Calculated properties

PtCuAl (space group P3m1) / EAM (force field) (remark: doubtful: it relaxed to a cell whose proportions differ from the given one's by over 8%) / single-crystal elastic constant C44: 39.13 GPa / ν$_{VRH}$: 0.359 / polycrystalline longitudinal sound velocity: 4.297 km s⁻¹ / polycrystalline shear wave velocity: 2.016 km s⁻¹ / Debye temperature from elastic constants: 280.4 K
ordered Ta$_{0.5}$Nb$_{0.5}$C (space group P-4m2) / DFT-r2SCAN / volume per atom: 14 A^3/atom
Al$_3$AsSb$_2$ (space group P3m1), +3% uniaxial strain parallel to [0001] / LAK / volume per atom: 29 A^3/atom
delafossite CuGaO2 (space group R-3m), +2.4% biaxial strain in the (0001) plane / DFT-PBEsol / E(ε) − E(0): 9.991 meV per atom / direction-averaged in-plane stress σ$_{ip}$ (positive for tension): 6.152 GPa